Na10CaIn8TiS20 [P2, #3] | derived from DFT (r2SCAN) | r²SCAN bandgap before the G₀W₀ correction 1.55 eV
platinum(II) sulfide (PtS) [P42/mmc, #131] | derived from DFT (r2SCAN) | r²SCAN bandgap before the G₀W₀ correction 0.85 eV
Cs3RbPb2Sn2 [C2, #5], start: r²SCAN | derived from DFT (r2SCAN) | r²SCAN bandgap before the G₀W₀ correction 0.99 eV
Cs5Li3Al6TiF30 [Cm, #8], start: r²SCAN | derived from DFT (r2SCAN) | r²SCAN bandgap before the G₀W₀ correction 4.92 eV
RbKAgO(NO3) [P-1, #2] | derived from DFT (r2SCAN) | r²SCAN bandgap before the G₀W₀ correction 1.11 eV
K2Se2O7 [C2/c], start: r²SCAN | derived from DFT (r2SCAN) | r²SCAN bandgap before the G₀W₀ correction 4.16 eV
K8Sr2W4ReO20(AsO4) [P1, #1], start: r²SCAN | derived from DFT (r2SCAN) | r²SCAN bandgap before the G₀W₀ correction 2.54 eV
NaLiTi2H2F12 [P1, #1], start: r²SCAN | derived from DFT (r2SCAN) | r²SCAN bandgap before the G₀W₀ correction 4.99 eV
P3NO9 [Cc, #9] | derived from DFT (r2SCAN) | r²SCAN bandgap before the G₀W₀ correction 2.74 eV
Rb6As2TeSe3S4 [P21/m], start: r²SCAN | derived from DFT (r2SCAN) | r²SCAN bandgap before the G₀W₀ correction 1.99 eV
Y2PtGeRu2O12 [P312, #149], start: r²SCAN | DFT (r2SCAN) | r²SCAN bandgap before the G₀W₀ correction 0.89 eV
Mg5Ni2O8 [Immm], start: r²SCAN | DFT (r2SCAN) | r²SCAN bandgap before the G₀W₀ correction 0.88 eV